Simulation summary

- tetragonal K$_{4}$OBr$_{2}$ in #139: r2SCAN, Reuss's bound at 300 K bulk modulus (Reuss bound) at room temperature calculated with r²SCAN 15 GPa
- hexagonal LiAl$_{3}$ in #194: linear response in r2SCAN r2SCAN electron-phonon coupling strength 0.47
- monoclinic NaLiNb$_{2}$O$_{6}$ in #7: r2SCAN meta-GGA highest piezoelectric coupling k² for thickness-longitudinal vibration 42.6 %, maximum longitudinal piezoelectric coefficient d$_{33}$ 73.0 pC/N, piezoelectric coefficient e$_{33}$ along the direction of its maximum 5.31 C/m², largest transverse piezoelectric stress coefficient e$_{31}$,f of a film clamped in plane 5.40 C/m², piezoelectric voltage coefficient g$_{33}$ along the direction of its maximum 105.7 mV m/N, max. harvester FoM e$_{31}$,f²/ε 52.8 GPa
- monoclinic TlC$_{2}$O$_{2}$ in #12: DD-r2SCANH with spin-orbit coupling theoretical band-gap energy 3.76 eV
- rhombohedral YInTeSe in #160: r2SCAN+rVV10 density 5.56 g/cm3, decomposition energy (negative if stable) 61 meV per atom, cohesive energy of the solid 4.36 eV/atom
- monoclinic HfSeS$_{2}$ in #11: r2SCAN+rVV10 average volume per atom 21.8 Å³ per atom
- tetragonal TlF in P4/nmm: rev-vdW-DF2 density 8.00 g/cm3; vs lab value: TlF (Pbcm): density 8.36 g/cm³ (293 K)
- monoclinic LiTaMoO$_{6}$ in #14: r2SCAN meta-GGA average volume per atom 10.8 Å³ per atom
- cubic RaAgCoF$_{6}$ in #216: r2SCAN+U, of the electrons alone, at long wavelengths refr. index 1.649, birefringence 0.000
- hexagonal Hf$_{2}$AuC in #194: r2SCAN meta-GGA theoretical band-gap energy 0.00 eV
- tetragonal LiMgSn$_{4}$ in #123: r2SCAN meta-GGA flat-surface absorptance averaged over the solar spectrum 17 %, light transmittance τ$_{v}$ of a layer of thickness 10 nm under daylight illumination 14 %
- monoclinic BiMnS$_{2}$Br in #12: r2SCAN+rVV10, averaged at 300 K average effective mass of holes 0.92 m0